Computed values

When Hf8C5 in R-3m is calculated with PBEsol, the ΔHf is -0.82 eV atom⁻¹.
When a (10-10) slab of TiCrC₂ in R-3m (slab thickness = 4.3 Å) is calculated with PBE (remark: doubtful), the work function φ is 4.23 eV.
When a neutral Hf-on-Nb antisite defect (HfNb) in Hf₃Nb₂C₅ in C2/m (30-atom host supercell) is calculated with PBEsol (remark: doubtful: it relaxed to a cell whose proportions differ from the given one's by over 8%), the DOS near EF (about ±0.4 eV) is 0.258 states/eV per atom.
We ran PBE0@PBE on a (11-20) slab of InAl₂BP₄ in P3m1 (slab thickness = 5.6 Å) and found that its ionization energy is 5.92 eV.
When a neutral Zr vacancy in ZrO2 in P42/nmc (48-atom cell) is calculated with r2SCAN, the total spin moment ms of the cell is 4 μ_B and the maximum atom-resolved spin moment is 0.746 μ_B.
We ran PET-MAD-S 1.6 (machine-learned potential) on ordered InAs₀.₂₅P₀.₇₅ in P-43m and found that its Hill shear modulus is 28.20 GPa, its VRH Young's modulus is 73.51 GPa, its second-order elastic constant C11 is 85.86 GPa, its second-order elastic constant C12 is 50.52 GPa, its second-order elastic constant C44 is 38.58 GPa and its ν (Hill average) is 0.303.
When a (110) slab of indium(III) antimonide (slab thickness = 14.1 Å) is calculated with PBE, the EA is 4.11 eV. When the (110) surface of InSb (F-43m) is measured, the electron affinity is 4.59 eV (single crystal, (110) face, photoelectric threshold minus gap).
We ran PET-OMat-S (machine-learned potential) on ScIn₂AlGa₂N₆ in Cm and found that its volume per atom is 13.4 A^3/atom.